{"compound": "CH₃CH(CH₃)N adsorbate on Ni(111)", "method": "RPBE//rev-vdW-DF2", "remark": "the same calculation in rev-vdW-DF2 missed its lab check", "formation energy (against CH4(g), NH3(g) and H2(g)) [eV]": 2.75}